DFT results

According to PBEsol on HSE06 geometries, a defect pair of a C atom occupying an O lattice site and a F atom occupying an O lattice site in ordered Hf0.5Zr0.5O2 (Pc, No. 7) (polar orthorhombic phase, Hf, Zr alternating by (001) plane, charge -2, spin 1/2, O site (1 Hf, 2 Zr, mean 2.11 Å) plus O site (2 Hf, 2 Zr, mean 2.19 Å), approx. C1 symmetry) has a sum of C atomic spin populations of 0.00 electrons, a sum of F atomic spin populations of 0.01 electrons, a sum of Hf atomic spin populations of 0.15 electrons, a sum of O atomic spin populations of 0.30 electrons and a sum of Zr atomic spin populations of 0.53 electrons.
At the hybrid DFT (HSE06) level, a defect pair of a C atom occupying an O lattice site and a F atom occupying an O lattice site in ferroelectric orthorhombic hafnium(IV) oxide (charge state 0, total spin 1/2, O sites with CN = 3 (avg. O–Hf 2.10 Å) and CN = 4 (avg. 2.18 Å), point group ≈ C1) (remark: this charge is never the stable one; the electron may be partly the host's own) shows a sum of C atomic spin populations of 0.68 electrons, a sum of F atomic spin populations of 0.00 electrons, a sum of Hf atomic spin populations of 0.12 electrons and a sum of O atomic spin populations of 0.20 electrons.
According to DD-PBE0 on HSE06 geometries, a defect pair of a Sc atom occupying a Si lattice site and a C monovacancy in 4H-carborundum (polytype: 4H, defect charge: 0, total spin: 1/2, C site: hexagonal, Si site: quasi-cubic, approx. defect point group: Cs) has a sum of C atomic spin populations of 0.25 electrons, a sum of Sc atomic spin populations of 0.16 electrons and a sum of Si atomic spin populations of 0.59 electrons.
At the DD-PBE0 on HSE06 geometries level, a defect pair of a C atom occupying a N lattice site and a P atom occupying a Si lattice site in sinoite (disilicon dinitride oxide) (spin-1/2 center with charge -1 and roughly C1 symmetry) (remark: this charge is never the stable one) shows a sum of C atomic spin populations of 0.02 electrons, a sum of N atomic spin populations of 0.28 electrons, a sum of O atomic spin populations of 0.18 electrons, a sum of P atomic spin populations of 0.46 electrons and a sum of Si atomic spin populations of 0.06 electrons.